Computed values

formula  system  method  remark  ionisation potential shift relative to the clean slab (measured from the bulk valence band maximum, averaged over the two faces) [eV]
polar o-phase (Pca21) Hf0.5Zr0.5O2 (010) film with 8 layers of metal ions and vacuum on both sides  polar c axis, layer-by-layer Hf/Zr ordering, 2 adsorbed H2O per face per 27 Å² surface unit cell  r2SCAN+rVV10  not checked against measurements; sensitive to the arrangement of H  -0.48
a free-standing (101) film of 8 cation layers cut from monoclinic (P21/c) ZrO2  with 2 H2O taken up on each face per 42 Å² cell  one-shot HSE06 on r2SCAN+rVV10 orbitals and geometries  not checked against measurements; sensitive to the arrangement of H  0.93
a free-standing (001) film of 6 cation layers cut from antipolar orthorhombic (Pbca) HfO2  indexed on a 10.0 × 5.2 × 5.0 Å cell, with 2 HF taken up on each face per 52 Å² cell  r2SCAN+rVV10  not checked against measurements; the bare film is only metastable; sensitive to the arrangement of H  0.48